We ran DFT (LDA) on vanadium ditelluride (R3m) (remark: without LO-TO splitting) and found that its top zone-centre optical mode is 287 cm^-1.

When nickel carbodiimide (R-3m) ((0001) plane strained biaxially by -3%) is calculated with GAM, the largest atomic spin magnetic moment is 1.260 μB, the strain energy per atom is 10.71 meV atom⁻¹ and the average in-plane stress (tensile positive) is -5.274 GPa.

When InGa4N5 (I-4m2) is calculated with DFT-HSE06, the computed lowest direct band-gap energy E_dir is 2.171 eV and the hole conductivity effective mass (directional harmonic mean) is 0.400 m0. In the lab, In0.20Ga0.80N (alloy, P63mc) shows a band gap of 2.4 eV (film, 298 K, n-type, corrected for Fermi energy using interpolated electron mass, resonant Raman scattering).

We ran DFT-PBEsol on Co7Al (Fm-3m) and found that its computed E_gap is 0.00 eV.

When InCuHfSe3 (Cmcm) is calculated with optB88-vdW, the mean atomic volume is 23.6 Å³/atom.

When SrCa3S4 (P4/mmm) (+1.5% uniaxial strain along [110], other dimensions held) is calculated with r2SCAN+D3(BJ), the static relative permittivity is 11.4.

We ran DFT (LDA) on CaCd2ZnTe4 (R3m) and found that its formation energy is -0.60 eV atom⁻¹.

We ran DFT-PBEsol on Ba5SSe4 (Immm) (remark: without LO-TO splitting) and found that its top zone-centre optical mode is 191 cm^-1.

When TaRhCo4 (F-43m) is calculated with DFT-PBEsol, the wavenumber of the lowest-lying optical phonon at the Brillouin zone centre (negative if imaginary) is 105.0 cm^-1.

When In5Ga2P5As2 (R3m) (+1.5% (0001) biaxial strain, out-of-plane dimension fixed) is calculated with PET-MAD-S 1.6 (machine-learned potential), the wavenumber of the lowest-lying optical phonon at the Brillouin zone centre (negative if imaginary) is 30.49 cm^-1.

We ran PET-MAD-S 1.6 (machine-learned potential) on Ga5AlP3As3 (P3m1) and found that its formation energy is -0.51 eV atom⁻¹.

When Al2NP (Pmc21) is calculated with DFT-PBEsol, the isotropic aggregate VP is 8.744 km/s, the speed of sound (shear waves, polycrystal) is 4.794 km/s and the ΘD (elastic) is 649.2 K.

When Be2Si2N3Sb (C2) is calculated with DFT-r2SCAN, the density is 3.585 g/cm^3, the avg. NN distance rNN is 1.749 Å, the unit-cell parameter a is 9.048 Å, the lattice constant b is 4.494 Å, the lattice parameter c is 5.774 Å and the β angle of the conventional unit cell is 110.1 degrees.

We ran PET-OMat-S (machine-learned potential) on Cd2Mg2SeTe3 (Pmm2) and found that its mean atomic volume is 33.5 Å³/atom.

When TbRu2B2 (I4/mmm) (-0.5% strain applied along the [110] axis) is calculated with DFT-r2SCAN, the density of states within about 0.2 eV of the Fermi energy is 1.229 states/eV per atom, the spin polarisation near the Fermi level is -64.34 % and the largest atomic spin magnetic moment is 5.987 μB.

When Cs2LiYI6 (Fm-3m) is calculated with DFT-HSE06, the computed lowest direct band-gap energy E_dir is 4.049 eV.

When W2VC3 (Cm) is calculated with DFT-PBEsol, the density of states within about 0.2 eV of the Fermi energy is 0.548 states/eV per atom, the G_VRH is 232.3 GPa, the Young's modulus (Voigt–Reuss–Hill average) is 576.0 GPa, the direction-averaged Drude plasma frequency is 4.142 eV, the direction-averaged ρλ is 10.89 10⁻¹⁶ Ω m² and the ν (Hill average) is 0.240.

We ran DFT-PBEsol on TaCu2 (P63/mmc) and found that its density of states within about 0.2 eV of the Fermi energy is 0.688 states/eV per atom, its C11 is 249.6 GPa, its C12 is 254.6 GPa, its C13 is 89.82 GPa, its C33 is 400.2 GPa and its C44 is 44.82 GPa.

When CO2 (Pnma) is calculated with M06-2X, the computed E_gap is 11.03 eV.

When MgZnO2 (P4/mmm) (+1% uniaxial strain along [110]) is calculated with PBEsol+D3(BJ), the mean atomic volume is 9.4 Å³/atom.

When Cd5SnS4Te2 (P3m1) is calculated with DFT (LDA) (remark: doubtful: it includes the strain energy of another functional's geometry), the formation energy is -0.43 eV atom⁻¹.

When VTi2SiC4 (P3m1) is calculated with AM05, the density of states within about 0.2 eV of the Fermi energy is 0.355 states/eV per atom.

When K2HfF4Cl2 (C2/m) is calculated with DFT-HSE06, the computed E_gap is 7.36 eV.

We ran DFT-r2SCAN on LiPt2Au9 (P-3m1) and found that its density of states within about 0.4 eV of the Fermi energy is 0.310 states/eV per atom.